ZrTe2 (P-3m1), sheet, 2 layers
functional: r2SCAN meta-GGA
density of states N(E) averaged over approximately EF ± 0.2 eV: 0.259 states/eV per atom

indium monobismuthide, thin (100)-oriented layer, ~12 Å thick, outermost Bi replaced by As
functional: DFT (PBEsol)
remark: doubtful
density of states N(E) averaged over approximately EF ± 0.2 eV: 0.275 states/eV per atom

rock salt titanium(III) nitride(001) surface, film thickness 4.2 Å
functional: DFT (PBE)
density of states N(E) averaged over approximately EF ± 0.2 eV: 0.555 states/eV per atom

Ru3Pt intermetallic (Imm2), (100) surface plane, film thickness 6.8 Å
functional: DFT (PBE)
density of states N(E) averaged over approximately EF ± 0.2 eV: 1.324 states/eV per atom

In, (0001) film, about 8 Å thick, with Ag for the outermost In
functional: DFT (PBEsol)
density of states N(E) averaged over approximately EF ± 0.2 eV: 0.362 states/eV per atom

L12 Ni3Ti(111) surface, film thickness 8.2 Å
functional: DFT-LDA
density of states N(E) averaged over approximately EF ± 0.2 eV: 0.912 states/eV per atom

bcc Fe (Im-3m), (111) surface, 8.9 Å film
functional: DFT (PBEsol)
density of states N(E) averaged over approximately EF ± 0.2 eV: 1.262 states/eV per atom
spin polarisation in the vicinity of the Fermi level: 13.68 %
largest local magnetic moment (spin contribution): 2.704 μB

CrTiHfN3 (chromium titanium hafnium nitride) (Imm2), (010) surface plane, film thickness 8.6 Å
functional: r2SCAN meta-GGA
density of states N(E) averaged over approximately EF ± 0.2 eV: 0.225 states/eV per atom
spin polarisation in the vicinity of the Fermi level: -48.61 %
largest local magnetic moment (spin contribution): 3.394 μB

V2CN (P4/mmm)
functional: r2SCAN meta-GGA
density of states N(E) averaged over approximately EF ± 0.2 eV: 0.656 states/eV per atom
mean Fermi speed: 4.574 10⁵ m/s

LaCI (C2/m), 2D sheet, layer number N = 1
functional: PBE+D3(BJ)
density of states N(E) averaged over approximately EF ± 0.2 eV: 0.315 states/eV per atom

WMoO4 (tungsten molybdenum oxide) (Cmmm), (010) surface plane, film thickness 14.0 Å
functional: r2SCAN meta-GGA
density of states N(E) averaged over approximately EF ± 0.2 eV: 0.314 states/eV per atom

AgCu4Al5 intermetallic (Cm)
functional: PBEsol+D3(BJ)
density of states N(E) averaged over approximately EF ± 0.2 eV: 0.218 states/eV per atom

InAl5 (C2/m)
functional: DFT-LDA
density of states N(E) averaged over approximately EF ± 0.2 eV: 0.417 states/eV per atom

C54-titanium disilicide(001) surface, film thickness 10.6 Å
functional: DFT (PBE)
density of states N(E) averaged over approximately EF ± 0.2 eV: 0.590 states/eV per atom

CaHfPt2 intermetallic (Amm2)
functional: DFT-LDA
density of states N(E) averaged over approximately EF ± 0.2 eV: 0.509 states/eV per atom
mean Fermi speed: 4.616 10⁵ m/s

VReSi4 (C2/m)
functional: DFT (PBE)
density of states N(E) averaged over approximately EF ± 0.2 eV: 0.160 states/eV per atom